V2PtC in P6_3/mmc, (0001) surface, sites: 2
functional: the study of adsorption in the RPA (on RPBE's orbitals and structures)
E_top − E_other for CO (RPA, most favorable other site): 0.32 eV

monoclinic NiWO4
functional: r2SCAN+U, with HSE06's ε∞
wavenumber of the highest vibrational mode at the Brillouin zone center with TO–LO splitting: 902 cm^-1

Ta3Ni4 in I4/mmm
functional: r2SCAN
G: 90 GPa
modulus of elasticity in tension: 240 GPa

Ca2AuN in Cmcm, (010) surface
functional: r2SCAN
E_vac − E_F: 3.99 eV

ZrAl2Si in I-4m2
functional: r2SCAN
G: 90 GPa
modulus of elasticity in tension: 215 GPa

Sr3LaZnRuO8 in Amm2
functional: r2SCAN+rVV10
heat of formation: -2.64 eV/atom

Sr3Sn4Bi in I4/mcm
functional: r2SCAN+rVV10
bulk elastic modulus: 36 GPa

Co3Sn4 in C2/m
functional: r2SCAN
highest magnetic moment on any atom: 1.56 μB
magnetisation μ_0M: 0.00 T
abs(P(E_F)): 0.00 %
energy by which FM order is favored over the best competing order: -16 meV per magnetic atom